Computed values

CsTiO6Cl (P312) was studied in QSGW, where its theoretical band-gap energy equals 4.67 eV.
Within vdW-DF3-opt1, In2BiSbS2 (#8) (-3% axial strain along [010] at fixed cross-section) is found to have a theoretical band-gap energy of 0.46 eV.
Ti4Pt4In2BiSb (I-4) (+3% uniaxial strain along [110]) was studied in HSE06, where its theoretical band-gap energy equals 1.10 eV.
Within LDA, rock-salt TiC (+1% [111] uniaxial strain) is found to have a theoretical band-gap energy of 0.00 eV.